First-principles data

Hf3 S7 Te1 Zr1 (space group Pm), neutral S interstitial, 24-atom supercell, referenced to the pure elements by rVV10 -> formation enthalpy 0.77 eV
Ti3WMo2B4 (space group Amm2), neutral Mo-on-Ti antisite (10-fold site), 30-atom cell, from the pure elements by HSE06 hybrid DFT (remark: doubtful: it includes the strain energy of another functional's geometry) -> formation enthalpy 0.00 eV
Au1 Ru1 Zn2 (space group P4/mmm), neutral vacant Au site, 32-atom supercell, referenced to the pure elements by r²SCAN+SOC (remark: doubtful: it includes the strain energy of another functional's geometry) -> formation enthalpy 1.34 eV
Mo2 O6 V1 (space group P4$_{2}$/mnm), neutral antisite Mo on the vanadium sublattice, 36-atom supercell, referenced to the pure elements by GAM (remark: doubtful: it includes the strain energy of another functional's geometry) -> formation enthalpy 2.19 eV
Al2 As6 Ga5 Sb1 (space group R3m), neutral vacant Ga site (site 5 of 5), 42-atom supercell, referenced to the pure elements by HSE06 hybrid DFT (remark: doubtful: it includes the strain energy of another functional's geometry) -> formation enthalpy 4.24 eV
Ba2MgSbO6 (space group Fm-3m), neutral N interstitial, 30-atom cell, from the pure elements by mBEEF (remark: doubtful: it includes the strain energy of another functional's geometry) -> formation enthalpy 1.14 eV
Ag1 In1 Mg14 (space group P4/mmm), neutral vacant Mg site (site 2 of 5), 32-atom supercell, referenced to the pure elements by PET-OMAD-S (machine-learned potential) -> formation enthalpy 0.84 eV
Bi1 Mg6 Sn5 (space group C2/m), neutral Sn interstitial, 24-atom supercell, referenced to the pure elements by MS-PBEl (remark: doubtful: it includes the strain energy of another functional's geometry) -> formation enthalpy 1.88 eV